DFT results

When the reaction PF3* → PF2* + F* on Al-terminated Ni2Al3(10-11) is calculated with RPBE//rev-vdW-DF2 (remark: an adsorbate has partly split; no saddle, as the path falls straight to the products; further bonds break past the saddle; the top lies below the separated reactants or products), the energy of the proposed path's top above the adsorbed reactant is -0.06 eV.

We ran optB88-vdW//rev-vdW-DF2 on SiH₂I₂(ads) → SiHI₂(ads) + H(ads) on NbSi₂(101̄2) (Si termination, Br precoverage 6.5 nm⁻²) (A = 1.53 nm²) (remark: the same calculation in rev-vdW-DF2 missed its lab check on clean surfaces' barriers; the surface itself rearranges; the layer rearranges into a higher form than its reference, and a lower one may exist; the barrier may be far too high, as the top wasn't joined to the reactant; no saddle, as the path falls straight to the products) and found that its energy of the proposed path's top above the adsorbed reactant is 1.37 eV, its energy of the proposed path's top above the separately adsorbed products is 1.04 eV and its energy of the proposed path's top relative to the gas-phase reactant is 0.76 eV.

We ran rev-vdW-DF2 on the reaction AlH3(N(CH3)3)* → AlH2(N(CH3)3)* + H* on Al-terminated γ-TiAl(110) precovered with 8.8 Cl per nm² (A = 1.37 nm²) (remark: this method missed its lab check on clean surfaces' barriers; the surface itself rearranges; the layer rearranges into a lower form than its reference; an adsorbed state may be short-lived; it may split as it lands; the layer has a lower arrangement that the search missed; counts from the reactant's rearranged layer; the search may have missed a lower arrangement of the layer; may include a further rebuilding of the surface; the layer is metastable; no saddle, as the path falls straight to the products) and found that its energy of the proposed path's top above the adsorbed reactant is 0.23 eV.

When the reaction ZnCl2* → ZnCl* + Cl* on W(110) is calculated with rev-vdW-DF2 (remark: this method missed its lab check; no saddle was found on the path), the energy of the proposed path's top above the adsorbed reactant is 0.00 eV.

We ran rev-vdW-DF2 on the reaction Mo((CH3)3CN)2(N(CH3)2)2* → Mo((CH3)3CN)(N(CH3)2)2* + (CH3)3CN* on Si-terminated tetragonal MoSi2(112) precovered with 4.8 CH3 per nm² (1.65 nm² cell) (remark: this method missed its lab check on clean surfaces' barriers; the surface itself rearranges; the layer rearranges into a higher form than its reference, and a lower one may exist; getting through the layer probably has a higher barrier; no saddle, and the path may rise further) and found that its energy of the proposed path's top above the adsorbed reactant is 3.44 eV and its energy of the proposed path's top relative to the gas-phase reactant is 2.86 eV.

We ran r²SCAN+rVV10//rev-vdW-DF2 on AlH(CH₃)₂I* → Al(CH₃)₂I* + H*, Al/Cu-terminated θ-CuAl₂(101) (remark: the same calculation in rev-vdW-DF2 missed its lab check; a bond is so stretched that an adsorbate may be little more than its pieces; the barrier may be far too high, as the path may not begin at the reactant's lowest pose; the path may not begin at the reactant's pose; no saddle was found on the path) and found that its energy of the proposed path's top above the adsorbed reactant is 0.41 eV.

When the reaction Ru(C6H6)(chd)* → Ru(C6H6)* + chd* on Al-terminated RuAl(100) precovered with 1.2 chd per nm² (1.61 nm² cell, chd: 1,3-cyclohexadiene) is calculated with r²SCAN+rVV10//rev-vdW-DF2 (remark: the same calculation in rev-vdW-DF2 missed its lab check on clean surfaces' barriers; no saddle, and the path may rise further), the energy of the proposed path's top above the adsorbed reactant is 3.64 eV and the energy of the proposed path's top relative to the gas-phase reactant is 2.80 eV.

We ran RPBE//rev-vdW-DF2 on O₂* → 2 O* on O-precovered Rh(211) (7.5 O/nm²) (A = 1.07 nm²) (remark: an adsorbed state may be short-lived; the layer rearranges into a higher form than its reference, and a lower one may exist; no saddle, as the path falls straight to the products) and found that its energy of the proposed path's top above the adsorbed reactant is 0.36 eV.

We ran rev-vdW-DF2 on SiH₃Cl* → SiH₃* + Cl* on the Si-terminated TaSi₂(101̄2) surface with 7.9 CH₃O/nm² preadsorbed (A = 1.53 nm²) (remark: this method missed its lab check on clean surfaces' barriers; the surface itself rearranges; an adsorbed state may be short-lived; it may split as it lands; the layer has a lower arrangement that the search missed; the search may have missed a lower arrangement of the layer; may include a further rebuilding of the surface; no saddle, and the path may rise further) and found that its energy of the proposed path's top above the adsorbed reactant is 0.37 eV.

We ran RPBE//rev-vdW-DF2 on the Hf(NH)F₂*-to-Hf(HF)NF* step over the Hf/N-terminated HfN(100) facet (remark: probably too high; no saddle, and the path may rise further; the top lies below the separated reactants or products) and found that its energy of the proposed path's top above the adsorbed reactant is 2.66 eV.

We ran rev-vdW-DF2 on the fragmentation of surface-bound Al(CH₃CH(CH₂)CH₃)Cl₂ into AlCl₂ and CH₃CH(CH₂)CH₃ adsorbates on the aluminum-terminated (100) facet of NiAl (remark: this method missed its lab check; the barrier may be far too high, as the top wasn't joined to the reactant; no saddle, as the path falls straight to the products) and found that its energy of the proposed path's top above the adsorbed reactant is 0.58 eV and its energy of the proposed path's top relative to the gas-phase reactant is -2.13 eV.

When the TaI₅* → TaI₄* + I* elementary reaction on Al-terminated Al₃Ta ((110) facet) with an I precoverage of 5.7 per nm² (A = 1.4 nm²) is calculated with RPBE//rev-vdW-DF2 (remark: the layer rearranges into a higher form than its reference, and a lower one may exist; no saddle was found on the path; the reactant is unbound in this method, so this means little), the energy of the proposed path's top above the adsorbed reactant is 0.72 eV.